Calculated properties

1. α-cristobalite SiO2(101) with 4.9 NH2 per nm², etch step (*O)SiF3 + HF(g) + NH3(g) → *OH + NH3(g) + SiF4(g) (HF breaking the last Si-O back bond, with NH3 as the proton's relay; once the site has reacted with 2 HF), 1.63 nm² cell: rev-vdW-DF2//r2SCAN+rVV10 (remark: r2SCAN+rVV10 missed its lab check on barriers; the surface is metastable, as it has a lower form) activation barrier (from an intermediate) 0.66 eV, transition-state energy (relative to the separated reactants) -0.78 eV, reverse barrier (from an intermediate) 0.66 eV